Relaxed structures from a DFT study of the reaction O-GaEt2* + H → O-GaEt(CH2CH2)* + H2 (hydrogen abstraction by a radical; following O-H* + GaEt3 → O-GaEt2* + C2H6; the grafted Ga is bonded to one O and one OH of the surface) on α-cristobalite SiO2(101) with 4.9 single silanols per nm²

They can include metastable forms, forms that only their symmetry keeps from distorting, and reference structures, such as a clean host or a free molecule. Many lattices were held, and may come from another functional. Learned potentials proposed many of the starting structures, and made any amorphous part.

A slab (4 C, 1 Ga, 24 H, 64 O and 32 Si atoms, net moment 1 μB), relaxed in r2SCAN+rVV10 with the first 40 atoms held:
125
Lattice="12.8567 0 0 -2.0524 12.6918 0 0 0 25" pbc="T T F"
H 7.08 2.814 6
H 3.353 5.987 6
H -0.375 9.16 6
H 8.755 12.333 6
H 1.73 0.184 6.474
H 10.859 3.357 6.474
H 7.132 6.53 6.474
H 3.405 9.703 6.474
O 5.86 1.102 7.332
O 2.133 4.275 7.332
O 11.262 7.448 7.332
O 7.535 10.621 7.332
Si 6.589 2.542 7.355
Si 2.862 5.715 7.355
Si -0.866 8.888 7.355
Si 8.264 12.061 7.355
Si 2.254 0.295 7.843
O 9.267 0.518 7.774
Si 11.383 3.467 7.843
O 5.539 3.691 7.774
Si 7.656 6.64 7.843
O 1.812 6.864 7.774
Si 3.929 9.813 7.843
O 10.941 10.037 7.774
O 0 2.816 7.898
O 9.129 5.989 7.898
O 5.402 9.162 7.898
O 1.675 12.335 7.898
Si 5.232 0.017 8.345
O 2.383 1.84 8.29
Si 1.505 3.19 8.345
O 11.512 5.013 8.29
Si 10.634 6.363 8.345
O 7.785 8.186 8.29
Si 6.907 9.536 8.345
O 4.058 11.358 8.29
O 7.806 2.577 8.414
O 4.078 5.75 8.414
O 0.351 8.923 8.414
O 9.481 12.096 8.414
Si 9.104 1.718 8.857
O 10.407 2.673 8.867
Si 5.377 4.891 8.857
O 6.681 5.846 8.866
Si 1.652 8.069 8.859
O 2.958 9.018 8.864
Si 10.78 11.238 8.855
O -0.776 12.195 8.864
O 5.267 0.665 9.816
O 1.517 3.83 9.824
O 10.645 6.989 9.831
O 6.947 10.183 9.817
O 8.899 1.146 10.359
O 5.175 4.332 10.363
O 1.459 7.543 10.377
O 10.577 10.668 10.353
Si 4.545 0.404 11.23
O 0.007 2.197 11.232
O 5.469 8.496 11.189
Si 6.247 9.919 11.236
O 1.695 11.691 11.172
Si 0.824 3.599 11.258
O 9.168 5.335 11.254
Si 9.96 6.752 11.268
O 3.546 1.637 11.529
O 5.209 11.119 11.543
O -0.167 4.833 11.58
O 8.945 7.97 11.587
Si 9.343 1.345 11.906
Si 5.606 4.531 11.913
Si 1.893 7.781 11.924
Si 11.04 10.89 11.892
O 10.82 0.761 12.172
O 7.084 3.946 12.182
O 3.369 7.179 12.19
O -0.348 10.294 12.157
O 9.432 2.908 12.301
O 5.704 6.097 12.307
O 2.003 9.337 12.338
O -1.717 12.462 12.257
O 5.707 0.407 12.366
Si 12.37 1.151 12.38
O 1.977 3.593 12.393
Si 8.636 4.308 12.402
O 11.109 6.78 12.407
Si 4.93 7.509 12.368
O 7.385 9.952 12.384
Si 1.19 10.746 12.415
Si 3.293 2.706 12.72
Si -0.407 5.936 12.746
Si 8.715 9.094 12.734
Si 4.965 12.23 12.694
O 8.295 0.515 12.836
O 4.553 3.72 12.84
O 0.84 6.961 12.845
O 9.976 10.099 12.829
O -0.236 1.846 13.835
O 5.225 8.274 13.788
O 1.464 11.567 13.762
O 8.883 5.007 13.856
H 4.902 10.42 14.035
H 3.192 0.947 14.086
O 2.947 1.89 14.085
H 6.137 8.206 14.115
O 8.351 8.365 14.148
O 4.622 11.354 14.069
H 0.675 1.79 14.161
H 9.793 4.965 14.185
O -0.733 5.185 14.155
H -0.383 4.293 14.274
H 8.721 7.488 14.307
H 5.604 2.044 14.826
H 3.175 8.841 14.981
H 0.641 9.053 14.997
Ga 2.702 11.328 15.175
C 5.963 1.268 15.49
H 7.035 1.13 15.57
C 2.662 9.445 15.735
C 1.224 8.951 15.917
C 5.038 0.351 16.162
H 1.198 7.893 16.197
H 4.053 0.798 16.322
H 3.232 9.329 16.663
H 0.694 9.507 16.696
H 5.419 0.016 17.134

A slab (4 C, 1 Ga, 24 H, 64 O and 32 Si atoms, net moment 1 μB), relaxed in r2SCAN+rVV10 with the first 40 atoms held:
125
Lattice="12.8567 0 0 -2.0524 12.6918 0 0 0 25" pbc="T T F"
H 7.08 2.814 6
H 3.353 5.987 6
H -0.375 9.16 6
H 8.755 12.333 6
H 1.73 0.184 6.474
H 10.859 3.357 6.474
H 7.132 6.53 6.474
H 3.405 9.703 6.474
O 5.86 1.102 7.332
O 2.133 4.275 7.332
O 11.262 7.448 7.332
O 7.535 10.621 7.332
Si 6.589 2.542 7.355
Si 2.862 5.715 7.355
Si -0.866 8.888 7.355
Si 8.264 12.061 7.355
Si 2.254 0.295 7.843
O 9.267 0.518 7.774
Si 11.383 3.467 7.843
O 5.539 3.691 7.774
Si 7.656 6.64 7.843
O 1.812 6.864 7.774
Si 3.929 9.813 7.843
O 10.941 10.037 7.774
O 0 2.816 7.898
O 9.129 5.989 7.898
O 5.402 9.162 7.898
O 1.675 12.335 7.898
Si 5.232 0.017 8.345
O 2.383 1.84 8.29
Si 1.505 3.19 8.345
O 11.512 5.013 8.29
Si 10.634 6.363 8.345
O 7.785 8.186 8.29
Si 6.907 9.536 8.345
O 4.058 11.358 8.29
O 7.806 2.577 8.414
O 4.078 5.75 8.414
O 0.351 8.923 8.414
O 9.481 12.096 8.414
Si 9.105 1.719 8.855
O 10.407 2.674 8.867
Si 5.377 4.892 8.858
O 6.682 5.846 8.866
Si 1.651 8.069 8.859
O 2.958 9.018 8.864
Si 10.78 11.238 8.854
O -0.775 12.195 8.865
O 5.267 0.66 9.82
O 1.517 3.831 9.824
O 10.643 6.996 9.828
O 6.945 10.18 9.819
O 8.905 1.147 10.356
O 5.176 4.337 10.365
O 1.457 7.539 10.376
O 10.577 10.666 10.352
Si 4.548 0.403 11.237
O 0.014 2.197 11.236
O 5.467 8.497 11.2
Si 6.245 9.919 11.238
O 1.702 11.688 11.186
Si 0.827 3.601 11.259
O 9.165 5.344 11.25
Si 9.956 6.761 11.265
O 3.548 1.635 11.536
O 5.208 11.122 11.54
O -0.167 4.833 11.581
O 8.941 7.978 11.585
Si 9.353 1.354 11.9
Si 5.61 4.535 11.916
Si 1.892 7.773 11.924
Si 11.042 10.888 11.891
O 10.826 0.764 12.172
O 7.088 3.948 12.181
O 3.368 7.171 12.19
O -0.348 10.288 12.153
O 9.441 2.917 12.29
O 5.705 6.099 12.317
O 2.002 9.327 12.34
O -1.712 12.46 12.253
O 5.71 0.413 12.375
Si 12.376 1.149 12.382
O 1.982 3.599 12.393
Si 8.64 4.315 12.399
O 11.109 6.789 12.4
Si 4.926 7.509 12.378
O 7.383 9.959 12.388
Si 1.19 10.736 12.421
Si 3.296 2.71 12.723
Si -0.414 5.938 12.744
Si 8.713 9.099 12.736
Si 4.977 12.238 12.686
O 8.298 0.533 12.827
O 4.559 3.72 12.842
O 0.839 6.956 12.848
O 9.975 10.103 12.83
O -0.23 1.836 13.839
O 5.21 8.274 13.8
O 1.457 11.545 13.775
O 8.891 5.009 13.853
H 3.185 0.957 14.099
O 2.947 1.901 14.091
O -0.764 5.191 14.149
H 6.12 8.204 14.13
O 8.349 8.37 14.148
H 4.941 10.47 14.077
O 4.654 11.401 14.083
H 0.684 1.79 14.16
H 9.803 4.968 14.179
H -0.376 4.322 14.306
H 8.727 7.497 14.312
H 5.681 1.669 14.725
H 2.905 8.81 14.91
Ga 2.674 11.338 15.2
H 6.931 0.898 15.703
C 5.921 1.318 15.733
H 0.528 8.926 15.7
C 2.691 9.432 15.78
C 4.901 0.3 16.246
H 3.911 0.762 16.323
C 1.353 9.228 16.335
H 5.956 2.202 16.376
H 3.491 9.318 16.517
H 3.113 12.679 17.263
H 1.123 9.508 17.357

A slab (4 C, 1 Ga, 24 H, 64 O and 32 Si atoms, net moment 1 μB), relaxed in r2SCAN+rVV10 with the first 40 atoms held:
125
Lattice="12.8567 0 0 -2.0524 12.6918 0 0 0 25" pbc="T T F"
H 7.08 2.814 6
H 3.353 5.987 6
H -0.375 9.16 6
H 8.755 12.333 6
H 1.73 0.184 6.474
H 10.859 3.357 6.474
H 7.132 6.53 6.474
H 3.405 9.703 6.474
O 5.86 1.102 7.332
O 2.133 4.275 7.332
O 11.262 7.448 7.332
O 7.535 10.621 7.332
Si 6.589 2.542 7.355
Si 2.862 5.715 7.355
Si -0.866 8.888 7.355
Si 8.264 12.061 7.355
Si 2.254 0.294 7.843
O 9.266 0.518 7.774
Si 11.383 3.467 7.843
O 5.539 3.691 7.774
Si 7.656 6.64 7.843
O 1.812 6.864 7.774
Si 3.929 9.813 7.843
O 10.942 10.037 7.774
O 0 2.816 7.898
O 9.129 5.989 7.898
O 5.402 9.162 7.898
O 1.675 12.335 7.898
Si 5.232 0.017 8.345
O 2.383 1.84 8.29
Si 1.505 3.19 8.345
O 11.512 5.013 8.29
Si 10.634 6.363 8.345
O 7.785 8.186 8.29
Si 6.907 9.536 8.345
O 4.058 11.358 8.29
O 7.806 2.577 8.414
O 4.078 5.75 8.414
O 0.351 8.923 8.414
O 9.48 12.096 8.414
Si 9.104 1.717 8.858
O 10.407 2.673 8.867
Si 5.377 4.892 8.858
O 6.682 5.846 8.867
Si 1.652 8.07 8.86
O 2.959 9.018 8.864
Si 10.78 11.238 8.854
O -0.776 12.195 8.865
O 5.269 0.665 9.816
O 1.514 3.829 9.826
O 10.643 6.991 9.831
O 6.946 10.187 9.816
O 8.901 1.145 10.361
O 5.173 4.338 10.365
O 1.459 7.55 10.38
O 10.577 10.664 10.351
Si 4.545 0.406 11.23
O 0.003 2.201 11.241
O 5.475 8.495 11.189
Si 6.247 9.921 11.235
O 1.693 11.694 11.172
Si 0.823 3.601 11.262
O 9.173 5.334 11.257
Si 9.959 6.754 11.268
O 3.547 1.64 11.525
O 5.205 11.117 11.543
O -0.162 4.839 11.586
O 8.941 7.969 11.589
Si 9.342 1.342 11.909
Si 5.606 4.535 11.916
Si 1.895 7.789 11.926
Si 11.04 10.888 11.89
O 10.819 0.76 12.179
O 7.084 3.95 12.18
O 3.371 7.186 12.19
O -0.348 10.293 12.156
O -1.717 12.461 12.249
O 9.428 2.905 12.305
O 5.701 6.1 12.317
O 2.005 9.344 12.345
O 5.705 0.409 12.367
Si 12.369 1.149 12.384
O 1.978 3.594 12.396
Si 8.637 4.309 12.404
O 11.111 6.789 12.405
Si 4.931 7.514 12.371
O 7.386 9.958 12.382
Si 1.187 10.752 12.416
Si 3.294 2.707 12.719
Si -0.406 5.946 12.747
Si 8.713 9.096 12.734
Si 4.961 12.227 12.695
O 8.293 0.511 12.836
O 4.554 3.721 12.843
O 0.843 6.969 12.848
O 9.976 10.098 12.828
O -0.231 1.831 13.843
O 5.223 8.287 13.788
O 1.456 11.578 13.762
O 8.882 5.006 13.858
H 4.891 10.415 14.031
H 3.186 0.938 14.07
O 2.952 1.885 14.082
H 6.135 8.22 14.116
O 8.343 8.372 14.148
O 4.612 11.35 14.068
H 0.685 1.784 14.158
H 9.791 4.963 14.19
O -0.741 5.203 14.158
H -0.363 4.327 14.304
H 8.721 7.5 14.316
H 5.615 2.039 14.828
H 3.145 8.845 15.005
H 0.613 9.061 15.004
Ga 2.688 11.337 15.179
C 5.962 1.272 15.51
H 7.032 1.135 15.613
C 2.629 9.457 15.75
C 1.187 8.975 15.931
C 5.024 0.359 16.169
H 1.152 7.923 16.233
H 4.036 0.808 16.31
H 3.193 9.349 16.683
H 0.654 9.55 16.694
H 5.39 0.027 17.147
